DFT results

transition-state theory on ωB97M-V//r2SCAN+rVV10 gives the reaction O-H* + Ru(EtCp)2 → O-Ru(EtCp)* + EtCpH (Ru(EtCp)2 = bis(ethylcyclopentadienyl)ruthenium) at a full inhibitor layer of butanethiol (bound by BuSH + OH* → C4H9S* + H2O; 3.3 per nm²), less one molecule per cell, on a-HfO$_{2}$ (6.7 OH/nm²) (10 Pa gas pressure, 1.19 nm² cell) (remark: not checked against measurements; one patch of a glass that a learned potential made; with estimated vibrations) a −k$_{B}$ d ln k$_{des}$/d(1/T) of the gaseous product at 250 °C of 1.47 eV and a log10(k$_{des}$/s⁻¹) of the gaseous product at 250 °C of 4.5.
transition-state theory on r2SCAN+rVV10 predicts that the reaction [C2H3O2]* + Ru(tmm)(CO)3 → [C2H3O2]Ru(tmm)(CO)2* + CO (Ru(tmm)(CO)3 = tricarbonyl(trimethylenemethane)ruthenium) at a full inhibitor layer of acetic acid (bound by AcOH + OH* → C2H3O2* + H2O; 5.4 per nm²), less one molecule per cell, on a-Al$_{2}$O$_{3}$ (7.2 OH/nm²) (10 Pa gas pressure, 1.11 nm² cell) (remark: not checked against measurements; one patch of a glass that a learned potential made; the reference layer relaxed to a lower form; the slab has a lower form; with estimated vibrations) has a −k$_{B}$ d ln k$_{des}$/d(1/T) of the gaseous product at 250 °C of 0.25 eV, a log10 of the attempt frequency for desorption of the volatile product in s⁻¹ at 250 °C of 15.1 and a log10(k$_{des}$/s⁻¹) of the gaseous product at 250 °C of 12.7.
transition-state theory on optB88-vdW//r2SCAN+rVV10 gives the reaction [C4H11O3P]* + Ru(tmm)(CO)3 → [C4H11O3P]Ru(tmm)(CO)2* + CO (Ru(tmm)(CO)3 = tricarbonyl(trimethylenemethane)ruthenium) at a full inhibitor layer of butylphosphonic acid (bound by BuPO3H2 + OH* → PC4H10O3* + H2O; 4.5 per nm²) on hydroxylated ($\bar{1}$11) surface of monoclinic ZrO$_{2}$, with 4.5 bridging OH groups per nm² (10 Pa gas pressure, 1.33 nm² cell) (remark: not checked against measurements; the reference layer relaxed to a lower form; the separated products may be too high; with estimated vibrations) a −k$_{B}$ d ln k$_{des}$/d(1/T) of the gaseous product at 250 °C of 0.53 eV and a log10(k$_{des}$/s⁻¹) of the gaseous product at 250 °C of 7.0.
transition-state theory on r2SCAN+rVV10 gives the reaction NH2* + PhCOOH → C7H5O2* + NH3 (PhCOOH = benzoic acid) on amorphous Si$_{3}$N$_{4}$ with 4.3 NH$_{2}$ and 4.3 NH per 100 Å² of surface (10 Pa gas pressure, 1.16 nm² cell) (remark: not checked against measurements; its edge-sharing tetrahedra may be unusually reactive; one patch of a glass that a learned potential made; the slab has a lower form) a −k$_{B}$ d ln k$_{des}$/d(1/T) of the gaseous product at 250 °C of 0.22 eV, a log10 of the attempt frequency for desorption of the volatile product in s⁻¹ at 250 °C of 15.0 and a log10(k$_{des}$/s⁻¹) of the gaseous product at 250 °C of 12.8.
transition-state theory on rev-vdW-DF2//r2SCAN+rVV10 gives the reaction O-H* + HfCl4 → O-HfCl3* + HCl at a full inhibitor layer of 3-hexyne (bound by hexyne + H* → C6H11*; 2.7 per nm²) on amorphous TiO2 with 4.1 OH per nm² (1.46 nm² cell, gas at 10 Pa) (remark: not checked against measurements; one patch of a glass that a learned potential made; the rate leaves out the wait in a deeper state, so may be far too fast; the separated products may be too high; with estimated vibrations) a −k$_{B}$ d ln k$_{des}$/d(1/T) of the gaseous product at 250 °C of 0.44 eV and a log10(k$_{des}$/s⁻¹) of the gaseous product at 250 °C of 11.6.
transition-state theory on r2SCAN+rVV10 gives the reaction Mo(C6H6)(C6H6·H)* + H2 → MoH(C6H6)(C6H6·H)* + H* (with that H on an atom that held the fragment, and then MoC12H14 leaves to the gas) on amorphous SiO2 with 4.1 OH per nm², carrying the product of O-H* + Mo(C6H6)2 → O-Mo(C6H6)(C6H6·H)* (1.45 nm² cell, gas at 10 Pa) (remark: not checked against measurements; one patch of a glass that a learned potential made; the precursor's own reaction is doubtful; the slab has a lower form; with estimated vibrations) a −k$_{B}$ d ln k$_{des}$/d(1/T) of the gaseous product at 250 °C of 1.28 eV, a log10 of the attempt frequency for desorption of the volatile product in s⁻¹ at 250 °C of 19.3 and a log10(k$_{des}$/s⁻¹) of the gaseous product at 250 °C of 6.9.
transition-state theory on ωB97M-V//r2SCAN+rVV10 predicts that the reaction O-H* + SiHCl3 → O-SiHCl2* + HCl on amorphous Si2N2O with 1.7 NH2, 3.4 OH and 3.4 NH per nm² (1.18 nm² cell, gas at 10 Pa) (remark: not checked against measurements; its edge-sharing tetrahedra may be unusually reactive; one patch of a glass that a learned potential made; the adsorbed by-product has given its proton to another atom; the slab has a lower form) has a −k$_{B}$ d ln k$_{des}$/d(1/T) of the gaseous product at 250 °C of 0.57 eV and a log10(k$_{des}$/s⁻¹) of the gaseous product at 250 °C of 10.6.
transition-state theory on optB88-vdW//r2SCAN+rVV10 gives the reaction O-H* + MoF6 → O-MoF5* + HF on a-Ta$_{2}$O$_{5}$ (4.7 OH/nm²) (10 Pa gas pressure, 1.27 nm² cell) (remark: not checked against measurements; one patch of a glass that a learned potential made; other bonds change too; the slab has a lower form) a −k$_{B}$ d ln k$_{des}$/d(1/T) of the gaseous product at 250 °C of 0.41 eV and a log10(k$_{des}$/s⁻¹) of the gaseous product at 250 °C of 11.6.
transition-state theory on ωB97M-V//r2SCAN+rVV10 predicts that the reaction Si-H* + RuCpEt(CO)2 → Si-RuEt(CO)2* + CpH (RuCpEt(CO)2 = dicarbonyl(cyclopentadienyl)(ethyl)ruthenium) on Si(100) (2×1) reconstructed surface with every dimer atom capped by one H (10 Pa gas pressure, 1.18 nm² cell) (remark: not checked against measurements) has a −k$_{B}$ d ln k$_{des}$/d(1/T) of the gaseous product at 250 °C of 0.75 eV and a log10(k$_{des}$/s⁻¹) of the gaseous product at 250 °C of 10.5.
transition-state theory on rev-vdW-DF2//r2SCAN+rVV10 predicts that the reaction OH* + AcOH → OAc* + H2O (AcOH = acetic acid) on O-covered TiN(111) (1 ML O in the sites the next N layer would occupy), 1/3 of the O carrying H (10 Pa gas pressure, 0.93 nm² cell) (remark: not checked against measurements) has a −k$_{B}$ d ln k$_{des}$/d(1/T) of the gaseous product at 250 °C of 0.65 eV and a log10(k$_{des}$/s⁻¹) of the gaseous product at 250 °C of 9.3.
transition-state theory on ωB97M-V//r2SCAN+rVV10 predicts that the reaction C4H9S* + H2O → BuSH + OH* at a full inhibitor layer of butanethiol (bound by BuSH + OH* → C4H9S* + H2O; 4.1 per nm²) on a-WO$_{3}$ with 4.1 OH/nm² (W native oxide model) (10 Pa gas pressure, 1.46 nm² cell) (remark: r2SCAN+rVV10 missed its lab check on layers' densities and losses; one patch of a glass that a learned potential made; with estimated vibrations) has a −k$_{B}$ d ln k$_{des}$/d(1/T) of the gaseous product at 250 °C of 0.45 eV and a log10(k$_{des}$/s⁻¹) of the gaseous product at 250 °C of 12.1.